Calculated properties

## gaseous WOCl4(C2H4), name: tetrachloro(ethylene)oxotungsten
ωB97M-V//ωB97X-D3(BJ) results
contribution of carbon 2p atomic orbitals to the molecular orbital that loses an electron on vertical ionization: 68 %
contribution of chlorine 3p atomic orbitals to the molecular orbital that loses an electron on vertical ionization: 27 %
r_rms of the orbital vacated on vertical ionisation: 2.1 Å

## gaseous Al(vinyl)3, name: trivinylaluminium
ωB97M-V//ωB97X-D3(BJ) results
contribution of carbon 2p atomic orbitals to the molecular orbital that loses an electron on vertical ionization: 65 %
contribution of hydrogen 1s atomic orbitals to the molecular orbital that loses an electron on vertical ionization: 18 %
contribution of aluminum 3p atomic orbitals to the molecular orbital that loses an electron on vertical ionization: 10 %
contribution of carbon 2s atomic orbitals to the molecular orbital that loses an electron on vertical ionization: 6 %
r_rms of the orbital vacated on vertical ionisation: 2.1 Å

## gaseous SnMe2(OH)2, name: dihydroxodimethyltin
ωB97M-V//ωB97X-D3(BJ) results
contribution of carbon 2p atomic orbitals to the molecular orbital that loses an electron on vertical ionization: 50 %
contribution of oxygen 2p atomic orbitals to the molecular orbital that loses an electron on vertical ionization: 32 %
contribution of tin 5p atomic orbitals to the molecular orbital that loses an electron on vertical ionization: 7 %
contribution of hydrogen 1s atomic orbitals to the molecular orbital that loses an electron on vertical ionization: 4 %
r_rms of the orbital vacated on vertical ionisation: 2.1 Å

## gaseous GeMe3(acac), name: (acetylacetonato)trimethylgermane
ωB97M-V//ωB97X-D3(BJ) results
contribution of carbon 2p atomic orbitals to the molecular orbital that loses an electron on vertical ionization: 63 %
contribution of oxygen 2p atomic orbitals to the molecular orbital that loses an electron on vertical ionization: 32 %
r_rms of the orbital vacated on vertical ionisation: 1.8 Å